Calculated properties

[HSE06 + SOC] In0.875Al0.125As0.8125Sb0.1875/In0.8125Ga0.1875As on GaSb(001): electron barrier from the first layer into the second = -0.171 eV, hole barrier from the first layer into the second = 0.031 eV, theoretical first layer's gap = 0.362 eV, theoretical second layer's gap = 0.221 eV
[r2SCAN+rVV10 with HSE06 band edges] PbSe (100)/BaAl2Te4 (100) heterostructure: valence offset (film less substrate) = 1.17 eV